Calculated properties

r²SCAN on HSE06 geometries run on ferroelectric orthorhombic hafnium dioxide, Ta_Hf-H_i, charge -3, spin 1/2, about C1 symmetry, nucleus: O with 3 Hf at 2.04 to 2.61 Å and 1 Ta at 2.11 Å, 2.11 Å from the atom with the most spin (remark: the electron may be partly the host's own; in a test radical the isotropic part was over 25% off the all-electron value) finished: isotropic part of the ¹⁷O hyperfine tensor = -3.59 MHz, electron–nuclear dipolar coupling constant T for ¹⁷O (A∥ = A_iso + 2T) = -4.66 MHz
DFT (PBEsol) run on SiO2(101) (α-cristobalite, 4.9 single silanols/nm²), band of the antisymmetric N-C stretch of CH3 bonded to N (mixed with the rock of CH3 bonded to N; the lower in wavenumber of 2 such; one mode per cell) at the reacting site before the step O-Hf(C5H5)(NMe2)2* → O-HfH(C5H5)(NMe2)* + MeN=CH2 (earlier: HfCp(NMe2)3 binds at O-H and loses NMe2 as HNMe2), cell area 1.6 nm² finished: d_avg of the bonds involved in the stretching mode = 1.463 Å